## amorphous InGaZnO4 of low density (4.75 g/cm³), In atom (bonded to 5 O at 2.07 to 2.19 Å), defect-free, quenched sample 3
r2SCAN results
remark: such values missed their lab check, which had only other elements; a learned potential made the glass
¹¹⁵In quadrupolar coupling constant C_Q: 229 MHz
EFG asymmetry parameter η: 0.89